According to revPBE, Ge3C (11-20) [P-6m2, No. 187] (thickness t = 3.6 Å) (remark: doubtful: it includes the strain energy of another functional's geometry) has a surface energy of 0.1 J/m^2.
According to GGA-PBE, WPt3 [I4/mmm, No. 139] has a cell parameter a of 3.919 Å, a c lattice constant of 8.077 Å, a mass density of 20.59 g/cm³, a mean nearest-neighbour (NN) spacing of 2.771 Å and a smallest interatomic separation of 2.771 Å.